Simulation summary

[HSE06] hexagonal MoNi₃ [P6₃/mmc], neutral nickel vacancy defect, nickel-rich, 24 atoms/cell (remark: doubtful: it includes the strain energy of another functional's geometry): formation energy = 1.70 eV
[PBEsol] Sc5Co2Te [Fmmm], neutral Te-on-Co antisite, 32-atom cell, from the pure elements: formation energy = -1.03 eV
[HSE06] triclinic MnVP₂O₈F₂ [P-1], neutral phosphorus vacancy defect, 28-site supercell, all Δμ = 0 relative to the elemental phases (remark: doubtful: it includes the strain energy of another functional's geometry): formation energy = 13.92 eV
[r²SCAN+SOC] AuSn3Te4 [R3m], neutral Te-on-Au antisite, 32-atom cell, from the pure elements (remark: doubtful: it includes the strain energy of another functional's geometry): formation energy = 0.60 eV
[r²SCAN+D3(BJ)] triclinic AuSb₂F₁₂ [P-1], neutral hydrogen interstitial, 30-site supercell, all Δμ = 0 relative to the elemental phases (remark: doubtful: it includes the strain energy of another functional's geometry): formation energy = -1.54 eV
[PBEsol] tetragonal TaPd₆Bi [P4/mmm], neutral tantalum vacancy defect, 32-site supercell, all Δμ = 0 relative to the elemental phases: formation energy = 1.87 eV
[PBEsol] rhombohedral Ba₃Pt₇Cu₂ [R-3m], neutral platinum-on-copper antisite, 36-site supercell, all Δμ = 0 relative to the elemental phases: formation energy = 0.05 eV
[r²SCAN] monoclinic CsAuI₄O₁₂ [C2], neutral oxygen vacancy defect (site 4 of 6), 36-site supercell, all Δμ = 0 relative to the elemental phases: formation energy = 1.33 eV
[HSE06] tetragonal TaWMoSi₆ [I4mm], neutral silicon vacancy defect (next to 1 Mo, 5 Si and 4 W), 36-site supercell, all Δμ = 0 relative to the elemental phases (remark: doubtful: it includes the strain energy of another functional's geometry): formation energy = 3.41 eV
[PBEsol] monoclinic YPd₈Cu₄ [C2/m], neutral palladium vacancy defect (14-fold site), 26-site supercell, all Δμ = 0 relative to the elemental phases: formation energy = 1.58 eV
[TM] YInAl2N4 [I-4], neutral H interstitial, 40-atom cell, from the pure elements (remark: doubtful: it includes the strain energy of another functional's geometry): formation energy = 1.21 eV
[HSE06] monoclinic Cd₄HgZn₃Se₈ [Cm], neutral selenium vacancy defect (site 5 of 8), 32-site supercell, all Δμ = 0 relative to the elemental phases (remark: doubtful: it includes the strain energy of another functional's geometry): formation energy = 3.31 eV